DFT results

r2SCAN run on tetragonal strontium acetylide (I4/mmm), barium dopant on a strontium site, 1 in 8 finished: a = 4.139 Å, unit cell dimension c = 6.863 Å, average nearest-neighbor distance at the 10-coordinate dopant site = 3.016 Å, lattice volume change on a per-atom basis = 2.728 %
PBE run on ordered AlP0.5As0.5 (P-4m2), germanium dopant on a phosphorus site, 12.5% Ge finished: a = 3.974 Å, unit cell dimension c = 11.38 Å, average nearest-neighbor distance at the 4-coordinate dopant site = 2.490 Å, lattice volume change on a per-atom basis = 1.100 %
PBE run on VCrMo2N4 (P-3m1) (remark: doubtful) finished: a = 2.805 Å, unit cell dimension c = 10.88 Å, density = 7.853 g/cm3, average nearest-neighbor distance ⟨dNN⟩ = 2.086 Å, minimum atomic pair distance r_min = 2.047 Å
r2SCAN run on ZrTiNO (R3m) finished: a = 3.123 Å, unit cell dimension c = 15.57 Å
PBE run on 3C-carborundum, nitrogen dopant on a carbon site, 12.5% N finished: a = 4.358 Å, average nearest-neighbor distance at the 4-coordinate dopant site = 1.929 Å, lattice volume change on a per-atom basis = -1.372 %
PBEsol run on spinel trisilicon tetranitride, iron dopant on a silicon site (6-fold site), 4.17% Fe finished: a = 7.774 Å, average nearest-neighbor distance at the 6-coordinate dopant site = 1.936 Å, lattice volume change on a per-atom basis = 0.326 %
PBEsol run on ordered Ta0.6Nb0.4C (R-3m) finished: a = 3.143 Å, unit cell dimension c = 38.50 Å
r2SCAN run on Ga3Te4 (Fd-3m), zinc dopant on a gallium site (4-fold site), 16.7% Zn finished: a = 11.68 Å, average nearest-neighbor distance at the 4-coordinate dopant site = 2.656 Å, lattice volume change on a per-atom basis = -1.339 %
PBEsol run on Ag3Au5 (I4/mmm) finished: a = 5.728 Å, unit cell dimension c = 8.200 Å
PBEsol run on YSc2In2N5 (Immm) finished: a = 3.288 Å, cell parameter along the b axis = 4.674 Å, unit cell dimension c = 16.15 Å, density = 6.403 g/cm3, average nearest-neighbor distance ⟨dNN⟩ = 2.276 Å, minimum atomic pair distance r_min = 2.240 Å
PBEsol run on InGa2Al2As5 (R3m), tin dopant on a gallium site (site 1 of 2), 16.7% Sn finished: a = 4.105 Å, unit cell dimension c = 50.08 Å, average nearest-neighbor distance at the 4-coordinate dopant site = 2.662 Å, lattice volume change on a per-atom basis = 2.165 %
r2SCAN run on In2O3 (R3m), Ce substituting for In (5-fold site), 1 in 14 finished: a = 3.539 Å, unit cell dimension c = 18.98 Å, average nearest-neighbor distance at the 5-coordinate dopant site = 2.177 Å, lattice volume change on a per-atom basis = 2.256 %